BaCa(CO3)2 in P21/m, F on O's site, site 2e at 0.64 0.25 0.51 / r2SCAN with HSE06 band edges (remark: further charges may be stable) / transition level (−/+) above Ev 3.41 eV / transition level (−/+) below Ec 3.32 eV
triclinic TaI2Cl3 in No. 2, chlorine interstitial (Cl_i) / HSE06 / donor level (0/+) above Ev 1.58 eV / donor level (0/+) below Ec 0.86 eV / acceptor level (−/0) above Ev 1.66 eV / acceptor level (−/0) below Ec 0.79 eV
tetragonal MgTa2O6 in No. 136, oxygen interstitial (O_i) / r2SCAN with HSE06 band edges (remark: further charges may be stable) / acceptor level (−/0) above Ev 2.55 eV / acceptor level (−/0) below Ec 1.85 eV / double acceptor level (2−/−) above Ev 2.57 eV / double acceptor level (2−/−) below Ec 1.84 eV
trigonal Sr3Ga3SbSi2O14 in No. 150, tin incorporated on the gallium sublattice (SnGa) / DD-RSH-CAM / transition level (−/+) above Ev 6.31 eV / transition level (−/+) below Ec 1.28 eV
monoclinic Zn3SeS2 in No. 9, nickel incorporated on the zinc sublattice (NiZn), site at 0.02 0.41 0.01, multiplicity 4, Wyckoff letter a / r2SCAN with HSE06 band edges / donor level (0/+) above Ev 0.37 eV / donor level (0/+) below Ec 2.62 eV / acceptor level (−/0) above Ev 2.11 eV / acceptor level (−/0) below Ec 0.87 eV
hexagonal BaAl(BO3)F2 in No. 190, antisite oxygen on the fluorine sublattice (OF) / r2SCAN with HSE06 band edges / donor level (0/+) above Ev 1.66 eV / donor level (0/+) below Ec 6.64 eV / acceptor level (−/0) above Ev 2.91 eV / acceptor level (−/0) below Ec 5.40 eV
cubic HfOS in No. 198, sulfur monovacancy (VS) / DD-RSH-CAM (remark: further charges may be stable) / double donor level (+/2+) above Ev 2.52 eV / double donor level (+/2+) below Ec 1.85 eV / donor level (0/+) above Ev 2.91 eV / donor level (0/+) below Ec 1.45 eV
tetragonal B2CS in No. 122, antisite carbon on the boron sublattice (CB) / r2SCAN with HSE06 band edges (remark: further charges may be stable) / transition level (−/+) above Ev 1.69 eV / transition level (−/+) below Ec 0.54 eV